Simulation summary

Within r2SCAN on HSE06 geometries, Li on Hf's site in monoclinic HfO2 (P21/c) (charge -2, spin 1/2, about C1 symmetry, nucleus: O with 3 Hf at 2.04 to 2.18 Å, 2.73 Å from the atom with the most spin) (remark: this charge is never the stable one; in a test radical the isotropic part was over 25% off the all-electron value) is found to have a ¹⁷O A_iso of -11.9 MHz and an anisotropic part b of the ¹⁷O hyperfine interaction (A∥ = a_iso + 2b) of -8.65 MHz. The C-vacancy pair (C_{Si}–Vac_{O}) in quartz (silica) (P3221, trigonal) (charge -1, spin 1/2, about C1 symmetry, nucleus: O with 2 Si at 1.62 to 1.65 Å, 3.08 Å from the atom with the most spin) was studied in r2SCAN on HSE06 geometries (remark: in a test radical the isotropic part was over 25% off the all-electron value), where its ¹⁷O A_iso equals -9.12 MHz and its anisotropic part b of the ¹⁷O hyperfine interaction (A∥ = a_iso + 2b) equals -1.09 MHz. Sb on Al's site in alpha-Al2O3 (R-3c) (charge -3, spin 1/2, about C1 symmetry, nucleus: O with 3 Al at 1.78 to 1.86 Å and 1 Sb at 2.34 Å, 2.34 Å from the atom with the most spin) was studied in HSE06 (remark: this charge is never the stable one), where its ¹⁷O A_iso equals -117 MHz, its anisotropic part b of the ¹⁷O hyperfine interaction (A∥ = a_iso + 2b) equals -15.6 MHz, its quadrupolar coupling constant χ of oxygen-17 equals 3.66 MHz, its EFG asymmetry parameter η equals 0.75, its spin-up minus spin-down electron count in the atom's Voronoi cell equals 0.107 electrons and its s contribution to the site's PAW-sphere spin magnetisation equals 0.013 electrons.